Computed values

compound  symmetry  theory  remark  net magnetic moment μ [μB/atom]
yttrium vanadium oxide Y₂V₂O₇  P1̄  r2SCAN+U  -  0.2
K2NiF4-type CaNdAlO₄  I4mm  r2SCAN+rVV10  4f moments left out  0.0
Co₁₃Ir₂ intermetallic  P1̄  r2SCAN  -  1.8
Ga₂GeS  I4̄2d  r2SCAN  -  0.0
titanium gallium arsenide Ti₁₀Ga₃As₃  P6̄2m  r2SCAN  -  0.0
magnesium zinc selenide MgZn₂Se₃  Cc  r2SCAN+rVV10  -  0.0
Ba3Ga4O9  P-1  HSE06  -  0.0
scandium bismuth selenide Sc₄Bi₃Se  R3̄m  r2SCAN+rVV10  -  0.0